Calculated properties

Calculations on the etch step (*Ge)(*GeH)2GeBr + HF(g) → (*Ge)(*GeH)GeBrF + *GeH2 (HF breaking the Ge-Ge chain bond) on H-covered Ge(110) with one adatom bound to each topmost Ge (supercell cross-section 1.36 nm²) with HSE06-D3(BJ)//r²SCAN+rVV10 with a ωB97M-V cluster correction (remark: r2SCAN+rVV10 missed its lab check on barriers) yield an activation barrier (from the adsorbed state) of 2.73 eV, a transition-state energy (relative to the separated reactants) of 2.47 eV and a reverse barrier of 1.41 eV.
Calculations on the reaction OH* + N2H4 → NHNH2* + H2O (surface group's replacement) on hydroxylated α-Al2O3(0001), with 15.3 bridging OH per nm² (1.37 nm² cell) with rev-vdW-DF2//r²SCAN+rVV10 (remark: not checked against measurements; a higher saddle may lie on the way; the product isn't quite the equation's) yield an activation barrier (from the adsorbed state) of 2.82 eV, a transition-state energy (relative to the separated reactants) of 2.15 eV and a reverse barrier (from the adsorbed products) of 0.28 eV.
Calculations on the etch step (*N)2(*NH)SiF + HF(g) + H2O(g) → (*N)(*NH)SiF2 + *NH + H2O(g) (HF breaking the Si-N back bond (to *N), with H2O as the proton's relay) on β-Si3N4(0001) surface with 6.0 NH2 and 6.0 NH groups per nm² (1.50 nm^2 surface supercell) with RPBE//r²SCAN+rVV10 (remark: r2SCAN+rVV10 missed its lab check on barriers; a barrierless path may exist; a higher saddle may lie on the way; the saddle covers only a later part of the step) yield an activation barrier (from the adsorbed state) of 1.37 eV and a transition-state energy (relative to the separated reactants) of 0.78 eV.
Calculations on the reaction Cr(CO)6 → Cr(CO)5* + CO (neutral ligand's displacement) on α-cristobalite SiO2(101) surface with a single-silanol density of 4.9 nm⁻² (periodic surface cell, 1.63 nm²) with HSE06-D3(BJ)//r²SCAN+rVV10 (remark: not checked against measurements) yield an activation barrier (from the adsorbed state) of 1.64 eV, a transition-state energy (relative to the separated reactants) of 1.05 eV, a reverse barrier (from the adsorbed products) of 0.63 eV and an overall barrier (largest rise from any state to a later one, desorption included) of 1.64 eV.
Calculations on the reaction Al(CH3)3(g) → Al(CH3)2* + CH3* (dissociative adsorption) at the two atoms of one dimer (bare Si and bare Si) on otherwise H-covered 3C-SiC(001)-2×1 (1.52 nm² cell) with r²SCAN+rVV10 (remark: this method missed its lab check on barriers; no saddle was found; the barrier from the intact adsorbed state is unknown) yield an activation barrier (from the start of the path) of 0.00 eV.
Calculations on the reaction H2O(g) + H* → OH* + H2(g) (exchange with a surface group; the molecule's H atom bonds to the surface group's H atom, and the rest of the molecule stays on the surface) at a surface In atom on otherwise clean InN(10-10) surface (periodic surface cell, 1.61 nm²) with rev-vdW-DF2//r²SCAN+rVV10 (remark: not checked against measurements) yield an activation barrier (from the adsorbed state) of 0.80 eV, a transition-state energy (relative to the separated reactants) of 0.05 eV and a reverse barrier (from the adsorbed products) of 0.45 eV.
With r²SCAN+rVV10, we obtain for the etch step H2O2(g) → H2O (near the surface, with no covalent bond to it) + O (on a further Ge and its neighbour Ge), with the surface's Ge-Ge and Ge-Ge parted (the first reaction of H2O2 near the Ge-Ge back bond of (*Ge)(*Si)(*SiH)GeH) on Si0.5Ge0.5(100)-(2×1), with one H on each dimer atom (near the site: one Ge that starts bonded to Si at 2.38, Ge at 2.44, Ge at 2.44 and Ge at 2.46 Å, 1.22 nm² cell) (remark: this method missed its lab check on barriers; another bond may react more easily; one random arrangement of the alloy) an activation barrier (from the adsorbed state) of 0.75 eV, a transition-state energy (relative to the separated reactants) of 0.46 eV, a reverse barrier of 1.96 eV and an overall barrier (largest rise from any state to a later one) of 0.75 eV.
With HSE06-D3(BJ)//r²SCAN+rVV10, we obtain for the etch step (*AsH)(*Cl)InCl2 → the surface without it + InCl3(g) (InCl3 leaving; once the site has reacted with 3 HCl) on pristine InAs(110) surface (1.57 nm^2 surface supercell) (remark: not checked against measurements; it's only for a move to another site; the saddle may be that of another motion) an activation barrier of 0.64 eV, a reverse barrier (from the adsorbed products) of 0.64 eV and an overall barrier (largest rise from any state to a later one, desorption included) of 2.05 eV.
With r²SCAN+rVV10, we obtain for the reaction Ti(NMe2)4 → Ti(NMe2)3* + NMe2* (dissociative adsorption) on bare Au(111) (1.16 nm² cell) (remark: this method missed its lab check on barriers; a lower path may exist) an activation barrier (from the adsorbed state) of 0.95 eV, a transition-state energy (relative to the separated reactants) of -0.58 eV, a reverse barrier of 0.32 eV and an overall barrier (largest rise from any state to a later one) of 0.95 eV.
With HSE06-D3(BJ)//r²SCAN+rVV10, we obtain for the ligand transfer Cl* + Ga(CH3)3 → CH3* + GaCl(CH3)2, which hands CH3 to a top Cu atom (originally bonded to 3 Cl) on CuCl(110) surface (1.60 nm^2 surface supercell) (remark: r2SCAN+rVV10 missed its lab check on barriers; a higher saddle may lie on the way; a lower path may exist; other bonds change too; the whole slab distorted, so it may not be the real surface) an activation barrier (from the adsorbed state) of 1.30 eV, a transition-state energy (relative to the separated reactants) of 0.62 eV and a reverse barrier (from the adsorbed products) of 0.77 eV.
With HSE06-D3(BJ)//r²SCAN+rVV10, we obtain for the reaction SiH2Br2(g) → SiH2Br* + Br* (dissociative adsorption; the two halves go to the two atoms of one dimer) at whichever two nearby dimer atoms give the lowest path (bare Si and bare Si) on clean Si(001)-(2×1) surface (periodic surface cell, 2.36 nm²) (remark: r2SCAN+rVV10 missed its lab check on barriers) an activation barrier (from the adsorbed state) of 0.13 eV and an overall barrier (largest rise from any state to a later one) of 0.13 eV.
Calculations on the etch step *Ti + *OH + HBr(g) → *Ti-Br + H2O(g) (HBr turning OH into H2O; once the site has reacted with 1 HBr) on bare anatase TiO2 (001) slab (1.28 nm^2 surface supercell) with RPBE//r²SCAN+rVV10 (remark: not checked against measurements; a barrierless path may exist; a higher saddle may lie on the way; no saddle was found; the surface is metastable, as it has a lower form) yield an activation barrier (from the start of the path) of 0.67 eV.